r2SCAN gives CaMg2Ga [Cmcm, no. 63] a colour CIELAB (L*) of 87, a colour CIELAB (a*) of 0.00, a colour CIELAB (b*) of -1 and a colour CIELAB (C*) of 1. r2SCAN+rVV10 predicts that SnGe2Te2Se [Cmc2_1, no. 36] has an electron mass within layers of 0.66 m_e, an electron density of states mass of 0.99 m_e, an effective density of conduction states at 300 K of 2.5e+19 per cm³, a distance to the next conduction band of 0.00 eV, a hole mass of 0.56 m_e and a hole mass within layers of 0.56 m_e.